Computed values

MoS2 (space group P-6m2, hexagonal) was studied in HSE06 with spin-orbit coupling, where its HSE06+SOC band gap equals 1.73 eV, its VB-edge spin splitting Δ_v from HSE06 equals 0.000 meV, its linear spin-splitting coefficient at the valence band maximum (HSE06) equals 0.00 eV Å, its HSE06 Rashba fraction of the VBM spin texture equals 0.00 %, its CB-edge spin splitting Δ_c from HSE06 equals 18 meV and its HSE06 VBM valley splitting equals 0.000 meV. TeF4 (space group P212121, orthorhombic) was studied in HSE06 with spin-orbit coupling, where its HSE06+SOC band gap equals 5.71 eV, its VB-edge spin splitting Δ_v from HSE06 equals 12 meV, its CB-edge spin splitting Δ_c from HSE06 equals 54 meV, its HSE06 conduction-band-edge Rashba constant equals 0.27 eV Å, its uniaxial spin fraction at the CB edge (HSE06) equals 100 % and its overall weight of one spin axis in the CB-edge spin texture with the HSE06 hybrid functional equals 100 %.